Computed values

Fe3C2Ge in P63/mmc by PET-OMat-S (machine-learned potential) => elastic constant C44 16.71 GPa, Poisson's ratio (Hill average) 0.400, longitudinal speed of sound in a polycrystal 5.513 km/s, transverse speed of sound in a polycrystal 2.247 km/s, elastic Debye temperature 353.5 K
Al3PBiSb in P3m1 by PET-OMat-S (machine-learned potential) => elastic constant C44 25.17 GPa, Poisson's ratio (Hill average) 0.269, longitudinal speed of sound in a polycrystal 4.497 km/s, transverse speed of sound in a polycrystal 2.530 km/s, elastic Debye temperature 276.5 K
tetragonal Au<sub>2</sub>NaCs in P4/mmm by PET-OMat-S (machine-learned potential) => elastic constant C44 7.36 GPa
tetragonal CdLiH<sub>2</sub> in P4/mmm by MACE-MPA-0 (machine-learned potential) => elastic constant C44 10.75 GPa, Poisson's ratio (Hill average) 0.323, longitudinal speed of sound in a polycrystal 3.637 km/s, transverse speed of sound in a polycrystal 1.860 km/s, elastic Debye temperature 269.2 K
fcc Pd by DFT-PBE => elastic constant C44 64.92 GPa, Poisson's ratio (Hill average) 0.380, longitudinal speed of sound in a polycrystal 4.436 km/s, transverse speed of sound in a polycrystal 1.952 km/s, elastic Debye temperature 264.1 K; vs observed: C44 = 72 GPa (single crystal), Poisson's ratio = 0.393 (polycrystal, static optical interferometry), longitudinal speed of sound = 4.68 km/s, transverse speed of sound = 1932 m/s (polycrystal, 293 K), Debye temperature = 275 K
trigonal ZnHgSe<sub>2</sub> in P3m1 by PET-OMAD-S (machine-learned potential) => elastic constant C44 17.67 GPa, Poisson's ratio (Hill average) 0.345, longitudinal speed of sound in a polycrystal 3.410 km/s, transverse speed of sound in a polycrystal 1.661 km/s, elastic Debye temperature 188.9 K
trigonal Pt<sub>2</sub>Co<sub>3</sub>Fe in P3m1 by PET-OMat-S (machine-learned potential) => elastic constant C44 34.18 GPa, Poisson's ratio (Hill average) 0.352, longitudinal speed of sound in a polycrystal 4.605 km/s, transverse speed of sound in a polycrystal 2.199 km/s, elastic Debye temperature 314.6 K
tetragonal GaBP<sub>2</sub> in P-4m2 by DFT (LDA) => elastic constant C44 104.4 GPa, Poisson's ratio (Hill average) 0.212, Vickers hardness (empirical estimate) 13.16 GPa, longitudinal speed of sound in a polycrystal 7.862 km/s, transverse speed of sound in a polycrystal 4.755 km/s, elastic Debye temperature 629.8 K
trigonal NiRhRu in P3m1 by PET-OMat-S (machine-learned potential) => elastic constant C44 107.5 GPa, Poisson's ratio (Hill average) 0.275, longitudinal speed of sound in a polycrystal 6.044 km/s, transverse speed of sound in a polycrystal 3.366 km/s, elastic Debye temperature 474.1 K
trigonal GaInN<sub>2</sub> in P3m1 by MACE-MPA-0 (machine-learned potential) => elastic constant C44 51.86 GPa, Poisson's ratio (Hill average) 0.275, Vickers hardness (empirical estimate) 9.368 GPa, longitudinal speed of sound in a polycrystal 5.595 km/s, transverse speed of sound in a polycrystal 3.118 km/s, elastic Debye temperature 430.7 K
tetragonal PtCs<sub>3</sub>O<sub>2</sub> in P4<sub>2</sub>/mnm by MACE-MPA-0 (machine-learned potential) => elastic constant C44 3.39 GPa
tetragonal In<sub>4</sub>PAs<sub>3</sub> in I-42m by MACE-MPA-0 (machine-learned potential) => elastic constant C44 33.35 GPa, Poisson's ratio (Hill average) 0.324, Vickers hardness (empirical estimate) 3.468 GPa, longitudinal speed of sound in a polycrystal 4.136 km/s, transverse speed of sound in a polycrystal 2.112 km/s, elastic Debye temperature 229.8 K
tetragonal Al<sub>3</sub>PAs<sub>2</sub> in I-4m2, lattice fixed to that of Ga<sub>3</sub>PAs<sub>2</sub> by GFN1-xTB (tight binding) => elastic constant C44 34.06 GPa, Poisson's ratio (Hill average) 0.227, longitudinal speed of sound in a polycrystal 5.039 km/s, transverse speed of sound in a polycrystal 2.994 km/s, elastic Debye temperature 344.7 K
Ga2AlAsSb2 in P3m1 by DFT-PBEsol (remark: doubtful) => elastic constant C44 28.71 GPa, Poisson's ratio (Hill average) 0.287, Vickers hardness (empirical estimate) 4.211 GPa, longitudinal speed of sound in a polycrystal 4.313 km/s, transverse speed of sound in a polycrystal 2.359 km/s, elastic Debye temperature 261.8 K
tetragonal Sn<sub>2</sub>Ru<sub>3</sub>Mn<sub>3</sub> in P4mm by PET-OMat-S (machine-learned potential) => elastic constant C44 90.26 GPa
trigonal AlCuAg in P3m1 by MACE-MPA-0 (machine-learned potential) => elastic constant C44 32.53 GPa, Poisson's ratio (Hill average) 0.338, longitudinal speed of sound in a polycrystal 4.391 km/s, transverse speed of sound in a polycrystal 2.170 km/s, elastic Debye temperature 292.7 K
trigonal AlGaP<sub>2</sub> in P3m1 by MACE-MPA-0+D3(BJ) (machine-learned potential) => elastic constant C44 35.14 GPa, Poisson's ratio (Hill average) 0.300, Vickers hardness (empirical estimate) 6.488 GPa, longitudinal speed of sound in a polycrystal 6.820 km/s, transverse speed of sound in a polycrystal 3.643 km/s, elastic Debye temperature 443.8 K
tetragonal MnIn<sub>2</sub>F<sub>4</sub> in I4/mmm by CHGNet 0.3.0 (machine-learned potential) => elastic constant C44 3.83 GPa, Poisson's ratio (Hill average) 0.385, longitudinal speed of sound in a polycrystal 3.160 km/s, transverse speed of sound in a polycrystal 1.366 km/s, elastic Debye temperature 176.4 K
hexagonal TiMoN<sub>2</sub> in P-6m2 by PET-MAD-S 1.6 (machine-learned potential) => elastic constant C44 170.8 GPa
CuAu-ordered GaInSb<sub>2</sub> by vdW-DF (remark: doubtful) => elastic constant C44 25.23 GPa, Poisson's ratio (Hill average) 0.258, Vickers hardness (empirical estimate) 2.972 GPa, longitudinal speed of sound in a polycrystal 3.476 km/s, transverse speed of sound in a polycrystal 1.986 km/s, elastic Debye temperature 199.7 K
bcc Cr by DFT (LDA) => elastic constant C44 97.84 GPa, Poisson's ratio (Hill average) 0.308, longitudinal speed of sound in a polycrystal 7.787 km/s, transverse speed of sound in a polycrystal 4.098 km/s, elastic Debye temperature 617.4 K; vs observed: C44 = 99 GPa (bcc, 298 K), Poisson's ratio = 0.21 (293 K), longitudinal speed of sound = 6.845 km/s, transverse speed of sound = 4.01 km/s, Debye temperature = 630 K (bcc)
InGaAlSb3 in P3m1 by DFT-PBEsol (remark: doubtful) => elastic constant C44 22.48 GPa, Poisson's ratio (Hill average) 0.298, Vickers hardness (empirical estimate) 3.418 GPa, longitudinal speed of sound in a polycrystal 3.900 km/s, transverse speed of sound in a polycrystal 2.091 km/s, elastic Debye temperature 221.7 K
face-centered cubic Ir by LAK => elastic constant C44 248.6 GPa; vs observed: C44 = 256 GPa (single crystal, 300 K)
tetragonal BiNdNaI in P4/mmm by MACE-MPA-0 (machine-learned potential) => elastic constant C44 10.10 GPa, Poisson's ratio (Hill average) 0.299, longitudinal speed of sound in a polycrystal 3.083 km/s, transverse speed of sound in a polycrystal 1.650 km/s, elastic Debye temperature 168.1 K